Compound, Space group, System, Functional, Remark, Result
wurtzite AlN, P63mc, "Ti_Al, charge 0, spin 1/2, about Cs symmetry, nucleus: N with 3 Al at 1.87 to 1.90 Å and 1 Ti at 1.96 Å, 1.96 Å from the atom with the most spin", DD-PBE0 on HSE06 geometries, -, ¹⁴N isotropic hyperfine coupling constant -2.84 MHz; dipolar hyperfine coupling T of ¹⁴N (A∥ = A_iso + 2T) -0.35 MHz; ¹⁴N nuclear quadrupole coupling constant -0.85 MHz; local spin population from Voronoi analysis 0.002 electrons
Si2N2O, Cmc21, "B on Si's site next to P on Si's site, charge -1, spin 1/2, about C1 symmetry, nucleus: N with 1 P at 1.73 Å and 2 Si at 1.73 to 1.74 Å, 1.73 Å from the atom with the most spin", PBEsol on HSE06 geometries, this charge is never the stable one, ¹⁴N isotropic hyperfine coupling constant 47.8 MHz; dipolar hyperfine coupling T of ¹⁴N (A∥ = A_iso + 2T) 2.59 MHz; ¹⁴N nuclear quadrupole coupling constant -2.67 MHz; local spin population from Voronoi analysis 0.073 electrons
cubic BN, -, "O_N–C_B pair, charge -1, spin 1/2, about Cs symmetry, nucleus: N with 4 B at 1.52 to 1.57 Å, 3.53 Å from the atom with the most spin, mean of 2 alike", DD-PBE0 on HSE06 geometries, -, ¹⁴N isotropic hyperfine coupling constant 6.22 MHz; dipolar hyperfine coupling T of ¹⁴N (A∥ = A_iso + 2T) 0.47 MHz; ¹⁴N nuclear quadrupole coupling constant -0.39 MHz; local spin population from Voronoi analysis 0.008 electrons
α-GaN, -, "Mo_Ga, charge +2, spin 1/2, about Cs symmetry, nucleus: N with 1 Mo at 1.93 Å and 3 Ga at 2.03 Å, 1.93 Å from the atom with the most spin", hybrid DFT (HSE06), -, ¹⁴N isotropic hyperfine coupling constant -2.37 MHz; dipolar hyperfine coupling T of ¹⁴N (A∥ = A_iso + 2T) 2.74 MHz; ¹⁴N nuclear quadrupole coupling constant 0.71 MHz; asymmetry parameter η 0.05; local spin population from Voronoi analysis 0.043 electrons; s-projected spin magnetization within the atom's PAW sphere -0.001 electrons
beta-Si3N4, -, "Si_N–Hf_Si pair, charge -2, spin 1/2, on the N site with 3 Si at a mean 1.74 Å, about C1 symmetry, nucleus: N with 3 Si at 1.70 to 1.81 Å, 4.16 Å from the atom with the most spin", DD-PBE0 on HSE06 geometries, -, ¹⁴N isotropic hyperfine coupling constant 20.5 MHz; dipolar hyperfine coupling T of ¹⁴N (A∥ = A_iso + 2T) 2.17 MHz; ¹⁴N nuclear quadrupole coupling constant -2.26 MHz; local spin population from Voronoi analysis 0.054 electrons
zircon-type ZrSiO4, -, "v_O–N_O pair, charge 0, spin 1/2, about Cs symmetry, nucleus: N with 1 Si at 1.64 Å and 2 Zr at 2.11 to 2.12 Å, part of the defect, 1.64 Å from the atom with the most spin", DD-PBE0 on HSE06 geometries, this charge is never the stable one, ¹⁴N isotropic hyperfine coupling constant 14.8 MHz; dipolar hyperfine coupling T of ¹⁴N (A∥ = A_iso + 2T) 6.28 MHz; ¹⁴N nuclear quadrupole coupling constant 1.12 MHz; local spin population from Voronoi analysis 0.109 electrons